First-principles data

Formula; Symmetry; Method; Result
CaMn6GaGe5; P-6m2; r2SCAN; "Mn quadrupolar coupling magnitude 42.8 MHz; highest-frequency Mn NQR line 12.7 MHz; V_zz(Ga) -13.9 ×10²¹ V/m²; η of the EFG at Ga 0.16; Ga quadrupolar coupling magnitude 57.6 MHz; highest-frequency Ga NQR line 28.9 MHz"
Ag2MnBr6; Pnnm; r2SCAN+U+rVV10; "number of 4d electrons per silver atom in filled states 9.7; occupied Ag 4d band center relative to the Fermi level -3.35 eV; number of 3d electrons per manganese atom in filled states 5.2; occupied Mn 3d band center relative to the Fermi level -3.71 eV; number of 4p electrons per bromine atom in filled states 5.4; occupied Br 4p band center relative to the Fermi level -2.36 eV"